First-principles data

Crystal, Space group, Case, Method, Remark, Result
monoclinic HfZrCl₈, "P2, No. 3", -, DFT-LDA, doubtful, hole mass (harmonic mean over directions) 1.855 m_e
alpha-Si3N4, P31c, -3% biaxial strain in the (0001) plane, GGA-PBE, -, "hole mass (harmonic mean over directions) 1.605 m_e; mean in-plane stress, positive in tension -14.65 GPa"
monoclinic CdSn₂GeO₄, "Cm, No. 8", under 3 GPa, rev-vdW-DF2, -, hole mass (harmonic mean over directions) 1.470 m_e
rhombohedral Lu₂GaAlO₆, "R3, No. 146", -, PBE+D3, -, hole mass (harmonic mean over directions) 2.342 m_e
Zn3InAlO6, R3m, -1% biaxial strain in the (0001) plane, GGA-PBEsol, -, "hole mass (harmonic mean over directions) 1.085 m_e; energy relative to the unstrained cell 2.121 meV/atom; mean in-plane stress, positive in tension -2.779 GPa"
rhombohedral RbBe₂BO₃F₂, "R32, No. 155", lattice fixed to that of CsBe₂BO₃F₂, GGA-PBEsol, -, hole mass (harmonic mean over directions) 2.358 m_e
orthorhombic K₂Au₄CdS₄, "Ibam, No. 72", -, GGA-PBE, -, hole mass (harmonic mean over directions) 1.377 m_e
trigonal ScInN₂, "P3m1, No. 156", -, DFT-LDA, -, hole mass (harmonic mean over directions) 0.407 m_e